First-principles data

N in an interstitial position in ZrHfO$_4$ (space group Pc) (spin state with total moment 1 μB for defect charge +4 and 0 μB for defect charge +3, metastable form of the defect at charge +3) was studied in HISS + one-dimensional multiphonon theory with HSE06 coupling (remark: one charge is never the lowest (negative U); an unsure charge correction; the host also self-traps holes; the repulsion is overstated; such values missed their lab check badly, and real capture can be far faster), where its direct multiphonon capture cross-section at 300 K (hole capture at charge +3) equals 7.8e-22 cm².

Li replacing Ta in TaN (space group P$\bar{6}$2m) (lowest of the nonequivalent sites, elemental-reference or zero-vacancy-energy bounds for the rich limits, equilibrium with other compounds disregarded) was studied in RPBE on r²SCAN geometries (remark: not checked against measurements; may not be converged with the cell's size), where its solution energy (Ta-rich, Li from bulk Li) equals 0.36 eV and its solution energy (N-rich, Li from bulk Li) equals -1.61 eV.

A native N interstitial in wurtzite AlN (space group P6$_3$mc) (charge -3, Cs symmetry, local vibrational mode: the only one found about its light atoms, mainly a stretch of Al-N) was studied in HSE06 at r²SCAN's lattice, where its harmonic wavenumber equals 970 cm-1.

An O atom (neighbours Ga at 1.93 Å (which has 5 O), In at 2.13 Å (5 O), In at 2.14 Å (5 O); 2.8 Å from the defect) at an O vacancy (charge 0; the missing O was bonded to 2 In and 1 Ga; nearest metals Ga at 1.7 Å, In at 1.9 Å, In at 2.4 Å, In at 3.0 Å and Ga at 3.1 Å) in amorphous indium-gallium oxide (2:1 In:Ga) was studied in r²SCAN (remark: not checked against measurements; a learned potential made the glass; with the core hole its sign may differ), where its initial-state O 1s binding-energy shift (relative to its element's mean in the defect-free film) equals -0.14 eV and its initial-state O 1s binding-energy shift (relative to the same atom without the defect) equals 0.41 eV.

Within r²SCAN on HSE06 geometries, the Ge-Mg pair (Ge$_{C}$–Mg$_{C}$) in diamond (C) (charge +1, spin 1/2, about Cs symmetry, nucleus: Mg with 9 C at 1.83 to 2.12 Å and 1 Ge at 2.25 Å, part of the defect, 1.86 Å from the atom with the most spin) (remark: the isotropic part lacks core polarization) is found to have an isotropic ²⁵Mg hyperfine coupling a of -0.41 MHz and an axial ²⁵Mg hyperfine coupling b (A∥ = a + 2b) of -2.25 MHz.

A hydroxyl's O at interstitial H (charge -1; with two electrons trapped on metals) in amorphous indium-zinc oxide (5:1 In:Zn) was studied in r²SCAN (remark: such values missed their lab check; a learned potential made the glass; most sites may ionize in a larger cell; some sites aren't minima in HSE06; most sites include a lasting rearrangement of the glass; most sites are probably less stable than at charge +1), where its size of the quadrupole coupling C_Q of ¹⁷O (mean over 29 sites) equals 4.91 MHz, its size of the quadrupole coupling C_Q of ¹⁷O (lowest of 29 sites) equals 1.64 MHz, its size of the quadrupole coupling C_Q of ¹⁷O (highest of 29 sites) equals 6.83 MHz, its scatter (1σ) of the size of the quadrupole coupling C_Q of ¹⁷O (over 29 sites) equals 1.33 MHz, its size of the quadrupole coupling C_Q of ¹⁷O (mean over the 7 sites where it's bonded to 2 In and 1 Zn) equals 4.32 MHz and its size of the quadrupole coupling C_Q of ¹⁷O (mean over the 12 sites where it's bonded to 3 In) equals 4.92 MHz.

Within r²SCAN, an O atom (bonded to 1 Ga and 2 Zn; 3.08 Å from the defect) at an O vacancy (charge +2; the missing O was bonded to 3 Zn; nearest metals Zn at 1.8 Å, Zn at 1.9 Å, Ga at 3.0 Å, Ga at 3.1 Å and Ga at 3.2 Å) in amorphous gallium-zinc oxide (1:2 Ga:Zn) (remark: not checked against measurements; a learned potential made the glass; includes a lasting rearrangement of the glass; without the cell's charged background, about 0.2 eV higher per unit of positive charge; with the core hole its sign may differ) is found to have an initial-state O 1s binding-energy shift (relative to its element's mean in the defect-free film) of 0.15 eV and an initial-state O 1s binding-energy shift (relative to the same atom without the defect) of 0.76 eV.

Within RPBE//r²SCAN+rVV10, the reaction HF(g) → HF(surface, split or whole) on β-Si3N4(0001) with 6.0 NH2 and 6.0 NH per nm², after adsorbing 0.7 HF per nm² (1.50 nm² cell) (remark: not checked against measurements) is found to have a mean reaction energy (from zero up to this coverage) of -1.12 eV.

Within harmonic transition-state theory on rev-vdW-DF2, the reaction Ir(acac)(CO)2* → Ir(CO)2* + acac* on Ir(211) precovered with 7.7 NH per nm² (1.82 nm² cell, acac: acetylacetonate) (remark: this method missed its lab check on clean surfaces' barriers; it may split as it lands; may be too fast, as any rise to the separated fragments isn't counted) is found to have a log10 of the forward rate constant in s⁻¹ (200 °C) of 9.5, a log10 of the forward rate constant in s⁻¹ (300 °C) of 10.1 and a log10 of the forward rate constant in s⁻¹ (400 °C) of 10.6.

Within GGA-PBEsol, the band of the O-H stretch of hydrogen-bonded OH bonded to Si (the higher in wavenumber of 2 such; one mode per cell) at the reacting site before the step Zr-O-H* + HfCl4 → Zr-O-HfCl3* + HCl (earlier: ZrCl4 binds at O-H and loses Cl as HCl, then H2O replaces the grafted group's Cl with OH, releasing HCl (three times)) on α-cristobalite SiO2(101) with 4.9 single silanols per nm² (1.6 nm² cell) is found to have a mean length of the stretching bonds of 1.002 Å.

The recoil ejection of Hf from the surface of hydroxylated monoclinic HfO2(001), with 7.6 bridging OH per nm², then modified (OH replaced by F: 5.7 per nm²) (kick along the outward normal to the Hf atom, which has 4 Hf-O and 2 Hf-F bonds to the surface and lies 1.16 Å below the highest atom, 1.06 nm² cell at 0 K, one trajectory after a recoil of 21.52 eV, the departing fragment being the kicked atoms with any ligands that hung on them, less any that have broken away) was studied in r²SCAN molecular dynamics (remark: may be off, as the trajectory didn't conserve energy well), where its magnetic moment within the departing fragment's atomic spheres (at 11.8 fs) equals 0.00 μB, its magnetic moment within the departing fragment's atomic spheres (at 22.3 fs) equals 0.00 μB, its magnetic moment within the departing fragment's atomic spheres (at 35.8 fs) equals 0.00 μB, its magnetic moment within the departing fragment's atomic spheres (at 49.3 fs) equals 0.00 μB, its magnetic moment within the departing fragment's atomic spheres (at 65.8 fs) equals 0.00 μB and its magnetic moment within the departing fragment's atomic spheres (at 85.3 fs) equals 0.00 μB.

An O atom (bonded to 3 Zr at 2.01 to 2.17 Å; 2.4 Å from the defect's centre; 1.5 Å into the amorphous ZrO2 from the interface) at an O vacancy (charge -1; spin moment 1 μB; 0.1 Å into the amorphous Al2O3 from the interface) in a stack of amorphous ZrO2 on amorphous Al2O3 was studied in r²SCAN ΔSCF on HSE06 geometries (remark: atoms' shifts narrowly missed their lab check; one small model of the interface; the mean of any spin-split line), where its core-level O 1s binding-energy shift (relative to the same atom without the defect) equals -0.03 eV.

Within HSE, the Ga-Zn pair (Ga$_{As}$–Zn$_{Ga}$) in zinc blende GaAs (energetically preferred configuration in each charge state) (remark: the spin is unsure) is found to have a relaxation volume (charge +1, Fermi level at the valence band top) of 10.9 Å³, a relaxation volume (charge +1, Fermi level at the conduction band bottom) of 29.7 Å³, a slope of the formation energy with tensile biaxial strain in the (001) plane (charge +1, Fermi level at the valence band top) of -56 meV/%, a slope of the formation energy with tensile strain under uniaxial stress along [110] (charge +1, Fermi level at the valence band top, minimum over orientations) of -43 meV/% and a slope of the formation energy with tensile strain under uniaxial stress along [110] (charge +1, Fermi level at the valence band top, maximum over orientations) of -12 meV/%.

a Si vacancy near the interface of SiO2 on 4H-SiC(1-100) (2.8 Å into the 4H-SiC from interface 1, at a site bonded to 4 C) was studied in HISS (remark: one site in one model; one charge is only metastable; the same calculation in HSE06 missed its lab check), where its transition level above valence band of 4H-SiC (-3/-4) equals 4.03 eV.

The reaction Mo(CO)6 → Mo(CO)5* + CO* (dissociative adsorption) on clean Ta(110) (surface supercell of 1.23 nm²) was studied in RPBE//r²SCAN+rVV10 (remark: not checked against measurements), where its adsorption energy before reaction (negative if bound) equals -5.63 eV, its reaction energy (from the separated reactants to the product) equals -4.55 eV and its reaction energy (from the separated reactants to the product, at the best site found) equals -5.38 eV.

SiH$_3$SiH$_2$SiH$_2$ adsorbed on the Si-terminated TaSi$_2$(10$\bar{1}$2) surface precovered with 11.8 Si atoms/nm² (A = 1.53 nm²) was studied in rev-vdW-DF2, where its shortest bond from adsorbate Si to surface Si equals 2.35 Å, its longest Si-H bond length within the adsorbate equals 1.50 Å and its longest Si-Si bond length within the adsorbate equals 2.36 Å.